Calculated properties

## CH3OH* → CH2OH* + H* on Rh(211) at a MeCp precoverage of 1.7 nm⁻², slab area 1.78 × 10⁻¹⁴ cm² per cell
rev-vdW-DF2 results
remark: this method missed its lab check on clean surfaces' barriers; the layer has a lower arrangement that the search missed; any barrier to entering the layer is left out
apparent activation energy relative to the gas-phase reactant: -0.26 eV

## reaction Ru(CH2CHCH2)2(cod)* → Ru(CH2CHCH2)(CH2CHCH)(cod)* + H* on Ru(0001) precovered with 7.5 NH per nm², 1.59 nm² cell, cod: 1,5-cyclooctadiene
rev-vdW-DF2 results
remark: this method missed its lab check on clean surfaces' barriers; the layer has a lower arrangement that the search missed; any barrier to entering the layer is left out
apparent activation energy relative to the gas-phase reactant: -0.61 eV